Simulation summary

r2SCAN+rVV10 gives the reaction Si-F + H2O → Si-OH + HF of one molecule with one Si-F bond in fluorosilicate glass (SiOF) with 7% F (modelled as Si36F8O68) (at one 1.58 Å bond picked for a low transition state, with the attacked Si bonded to 1 F and 3 O, and the leaving F to 1 Si, with the molecule beside it, before it reacts) (remark: the glass is a bond-switching model) an interatomic distance from the attacked Si center to the leaving-group F of 1.70 angstrom, an internuclear distance r between the attacked silicon and the oxygen of the attacking molecule of 1.83 angstrom, a separation of the migrating hydrogen from the molecule-derived oxygen of 0.97 angstrom and a r(leaving F···transferred H) of 2.01 angstrom.